Formula  System  Theory  Remark  Result
amorphous form of InGaZnO$_4$  Zn atom (bonded to 4 O; 3.76 Å from the defect) at an O vacancy holding one H (charge +1; as H on metal; the missing O was bonded to 3 In and 1 Ga; nearest metals In at 2.2 Å, Ga at 2.3 Å, In at 2.3 Å, In at 2.7 Å and Ga at 3.6 Å)  LAK on r2SCAN geometries  such values missed their lab check; a learned potential made the glass; the sign means little, as η is near 1  nuclear quadrupole coupling constant C_Q of ⁶⁷Zn 23.7 MHz
(101)-oriented α-cristobalite SiO$_2$ with 4.9 single surface silanol groups per square nanometer  etch step (*O)Si(CH3)3 + HF(g) + NH3(g) → *OH + NH3(g) + SiF(CH3)3(g) (HF breaking the last Si-O back bond, with NH3 as the proton's relay), simulation box with 1.63 nm² in-plane area  HSE06-D3(BJ)//r2SCAN+rVV10 with a CCSD(T) cluster correction  r2SCAN+rVV10 missed its lab check on barriers; a higher saddle may lie on the way; a lower path may exist; other bonds change too; the saddle covers only a later part of the step  reaction barrier measured from the adsorbed initial state 1.41 eV; saddle-point energy relative to the separated-reactant asymptote -0.10 eV; overall energy barrier (largest increase from any state to a subsequent one, including desorption) 1.56 eV